Calculated properties

| Crystal | Functional | Relative energy (starting structure = 0) [eV] |
|---|---|---|
| Si: silicon with 2 C added and 4 Si removed, in charge state −2, structure 4e43ba | PBEsol | -0.44 |
| HfO2: monoclinic HfO2 with 2 C and 2 F added, and 2 O removed, structure e22af7 | PBEsol | -0.53 |